DFT results

crystal & space group & theory & density of electronic states g(E) within roughly 0.2 eV on either side of the Fermi level [states/eV per atom] \\
\hline
TiMo$_{2}$NbC$_{4}$ & #12 & HSE06 & 0.196 \\